HSE06 predicts that polar Pca2₁ ZrO2 with cation-site Ga and anion-site F fractions of 12.5% and 6.25% respectively (zero external stress, random alloy modelled by one Zr28Ga4O60F4 SQS) (remark: not checked against measurements; uncertain, as one strain is very soft) has a Hill bulk modulus, B_H of 139 GPa and an arithmetic mean of the Voigt and Reuss shear moduli of 55 GPa. r²SCAN predicts that cobalt in an interstitial position in monoclinic ScAl7N8 (Cm, #8) (chemically ordered alloy) has a Bader charge on Co for defect charge state q = +3 of 0.89 e, a Bader charge on Co for defect charge state q = +2 of 0.67 e, a Bader charge on Co for defect charge state q = +1 of 0.37 e, a Bader charge on Co for defect charge state q = 0 of -0.28 e and a Bader charge on Co for defect charge state q = -1 of -0.76 e.